P-doped Si(001) in Br ambient (Δμ_Br = −0.44 eV) | r2SCAN | specific surface energy: 0.771 J/m^2 | chemical potential for surface clearing: -1.07 eV | phase-boundary distance: 0.62 eV